DFT results

Formula	Space group	Theory	Theoretical band gap [eV]
PdTl2Br6	Fm-3m	PBEsol	0.2